Simulation summary

r2SCAN+rVV10 run on Ir(111) slab with a p(2×2) array of O adatoms in threefold fcc positions (¼ monolayer), surface Ir atom (bonded to 9 Ir, and to C of the adsorbate; 1.1 Å below the adsorbate-free surface's top heavy atom) beside reacted CF (split into CO (with O from the slab, on Ir) and F (on Ir)), adsorbed at an areal density of 0.98/nm² (remark: other products may be lower) finished: minimum bond distance r_min(Ir–Ir) = 2.72 angstrom, largest bond length d(Ir–Ir) = 2.83 angstrom, interatomic distance of the Ir-C bond (substrate to adsorbate) = 1.85 angstrom